Calculated properties

(La, V) co-doped monoclinic Hf0.5Zr0.5O2 (P21/c) with 9.38% La and 9.38% V on the cation sites, zero stress, one Hf13Zr13La3V3O64 special quasirandom structure (SQS)
functional: r2SCAN
mean strain-clamped static permittivity, electronic plus ionic: 24.4
lowest eigenvalue of the clamped static dielectric tensor: 19.1
intermediate principal static κ at fixed strain: 25.6
largest eigenvalue of the static dielectric tensor at fixed strain: 28.4

tetragonal (P42/nmc) Hf0.5Zr0.5O2 with Sc on 6.25% of the cation sites and H on 3.12% of the anion sites, stress-free, one quasi-random Hf15Zr15Sc2O62H2 cell
functional: HSE06
remark: the same calculation in r2SCAN+rVV10 missed its lab check
mean strain-clamped static permittivity, electronic plus ionic: 55.9
lowest eigenvalue of the clamped static dielectric tensor: 18.4
intermediate principal static κ at fixed strain: 72.8
largest eigenvalue of the static dielectric tensor at fixed strain: 76.3

N/Cl anion-site codoped P21/c monoclinic ZrO2 at 3.12% and 3.12% of anion sites respectively, Zr32O60N2Cl2 periodic cell, no epitaxial constraint, relaxed lattice
functional: PBEsol
mean strain-clamped static permittivity, electronic plus ionic: 21.3
lowest eigenvalue of the clamped static dielectric tensor: 17.7
intermediate principal static κ at fixed strain: 22.1
largest eigenvalue of the static dielectric tensor at fixed strain: 24.1

lanthanum–scandium co-doped tetragonal ZrO2 (P42/nmc), on 6.25% and 6.25% of cation sites respectively, with 3.12% of O sites vacant as compensation, zero stress, one Zr28La2Sc2O62 special quasirandom structure (SQS)
functional: r2SCAN
remark: the same calculation in r2SCAN+rVV10 missed its lab check; the tetragonal cell is distorted, and is tetragonal only on average; the cell is held, and may deform if free; functionals disagree widely
mean strain-clamped static permittivity, electronic plus ionic: 74.2
lowest eigenvalue of the clamped static dielectric tensor: 26.9
intermediate principal static κ at fixed strain: 47.7
largest eigenvalue of the static dielectric tensor at fixed strain: 147.9

polar orthorhombic (Pca21) ZrO2 with Mg on 3.12% of the cation sites, compensating vacancies on 1.56% of the O sites and uncompensated vacancies on 3.12% of the O sites, stress-free, one quasi-random Zr31MgO61 cell
functional: LDA
remark: not checked against measurements
mean strain-clamped static permittivity, electronic plus ionic: 26.7
direction-averaged optical permittivity: 5.89
clamped static relative permittivity along a (long axis): 21.9
static dielectric constant along b at fixed strain: 27.7
static k value along the polar c axis at fixed strain: 30.4

Sc-doped tetragonal (P42/nmc) ZrO2 with Sc on 12.5% of cation sites and compensating vacancies on 3.12% of O sites, in-plane lattice fixed to the polar phase's (001) plane at -2% biaxial strain, most stable orientation of this phase, one Zr28Sc4O62 special quasirandom structure
functional: LDA
remark: the same calculation in r2SCAN+rVV10 missed its lab check
mean strain-clamped static permittivity, electronic plus ionic: 32.2
static relative permittivity perpendicular to the film (constant strain, fourfold axis normal to the film): 22.6
lowest eigenvalue of the clamped static dielectric tensor: 22.6
intermediate principal static κ at fixed strain: 35.0
largest eigenvalue of the static dielectric tensor at fixed strain: 38.9

perovskite-type BaZrO3 co-doped on the Zr sublattice with 1 Al and 1 Nb per 8 formula units, most stable ordering found, relaxed to zero stress, space group P4/m, pc axes ordered a ≤ b ≤ c, single domain at 0 K, clamped lattice
functional: LDA
remark: the same calculation in r2SCAN+rVV10 missed its lab check; its symmetry isn't settled
average total (electronic + ionic) dielectric constant: 71.7
a-axis static dielectric constant: 71.8
static relative permittivity along the b axis: 71.8
c-axis static κ: 71.6

perovskite SrTiO3 with 2 Ba for Sr and 2 Hf for Ti in 8 formula units, one quasi-random cell, stress-free, space group Cc, pseudocubic axes a ≤ b ≤ c, single domain at 0 K and fixed strain
functional: LDA
remark: the same calculation in r2SCAN+rVV10 missed its lab check; the cell is polar, so this may be a frozen ferroelectric's response; omits the quantum motion that keeps real SrTiO3 non-polar
average total (electronic + ionic) dielectric constant: 90.8
a-axis static dielectric constant: 108
static relative permittivity along the b axis: 108
c-axis static κ: 56.1

lanthanum- and potassium-codoped perovskite CaTiO3, 1 La and 1 K for Ca per 8 formula units, lowest arrangement found, stress-free, space group R3, pseudocubic axes a ≤ b ≤ c, single domain at 0 K and fixed strain
functional: PBEsol
remark: the same calculation in r2SCAN+rVV10 missed its lab check; the perovskite cell's tilts and polarity may come from its cation order; the cell is polar, so this may be a frozen ferroelectric's response; r2SCAN+rVV10 overestimates undoped CaTiO3's permittivity
average total (electronic + ionic) dielectric constant: 112
a-axis static dielectric constant: 112
static relative permittivity along the b axis: 112
c-axis static κ: 112

Mg-doped tetragonal (P42/nmc) Hf0.75Zr0.25O2 with Mg on 3.12% of cation sites and compensating vacancies on 1.56% of O sites, zero stress, one Hf23Zr8MgO63 special quasirandom structure (SQS)
functional: PBEsol
remark: the same calculation in r2SCAN+rVV10 missed its lab check; functionals disagree widely
mean strain-clamped static permittivity, electronic plus ionic: 73.5
lowest eigenvalue of the clamped static dielectric tensor: 19.8
intermediate principal static κ at fixed strain: 93.8
largest eigenvalue of the static dielectric tensor at fixed strain: 107.0

polar orthorhombic (Pca21) HfO2 with Ba on 3.12% of the cation sites and W on 3.12% of the cation sites, stress-free, one quasi-random Hf30BaWO64 cell
functional: r2SCAN
mean strain-clamped static permittivity, electronic plus ionic: 24.2
clamped static relative permittivity along a (long axis): 20.8
static dielectric constant along b at fixed strain: 26.9
static k value along the polar c axis at fixed strain: 24.9

Na-doped monoclinic HfO2 (P21/c) with Na on 6.25% of cation sites and charge-compensating vacancies on 4.69% of O sites, zero stress, one Hf30Na2O61 special quasirandom structure (SQS)
functional: HSE06
mean strain-clamped static permittivity, electronic plus ionic: 16.3
lowest eigenvalue of the clamped static dielectric tensor: 14.4
intermediate principal static κ at fixed strain: 17.0
largest eigenvalue of the static dielectric tensor at fixed strain: 17.5